Computed values

## tetragonal Al₂Cu in I4/mcm, no. 140, bound Br–vacancy pair, with the vacancy on the Cu site,, Br coordinated by 6 Al and 2 Cu, one Al atom displaced from its own site onto the Cu sublattice
r2SCAN results
q_Bader(Br): -0.99 e
bromine atomic volume V from Bader partitioning: 24.2 Å^3

## clean amorphous InGaZnO₄ surface, Br atom (bonded to 2 Zn of the surface) of reacted HBr (split into Br (on Zn) and H (on O)), areal coverage of 0.86 per square nanometer
r2SCAN on r2SCAN+rVV10 geometries results
remark: one small patch, and a learned potential made the glass; other products may be lower
Br Bader charge (ground state): -0.55 e
final-state partial charge on Br from Bader analysis, including the charge of the core hole: 0.12 e
increase in the adsorbate's Bader electron population with the core hole (an overestimate of the charge transfer): 0.33

## hydroxylated monoclinic HfO2(-111), with 2.3 terminal OH and 2.3 bridging OH per nm², Br atom (in Br2Hf; bonded to Hf, and to Hf of the surface; accepting an H bond from O) of the adsorbed product of the step O-H* + O-HfBr3* → (O)2HfBr2* + HBr (earlier: HfBr4 binds at O-H and loses Br as HBr), coverage 0.76 per nm²
r2SCAN on r2SCAN+rVV10 geometries results
remark: the product may have lower forms
Br Bader charge (ground state): -0.67 e
final-state partial charge on Br from Bader analysis, including the charge of the core hole: 0.06 e
increase in the adsorbate's Bader electron population with the core hole (an overestimate of the charge transfer): 0.24

## clean Mo(110), Br atom (bonded to 3 Mo of the surface; one of 2 alike) of reacted Br2 (split into 2 × Br (on Mo)), areal coverage of 0.89 per square nanometer
r2SCAN on r2SCAN+rVV10 geometries results
remark: other products may be lower
Br Bader charge (ground state): -0.55 e
final-state partial charge on Br from Bader analysis, including the charge of the core hole: -0.07 e
increase in the adsorbate's Bader electron population with the core hole (an overestimate of the charge transfer): 0.54